Calculated properties

Within r2SCAN, V3Mo2B6 (Cmmm) is found to have an interband contribution to ε_2 at 3 eV of 15 and an interband contribution to ε_2 at 5 eV of 13.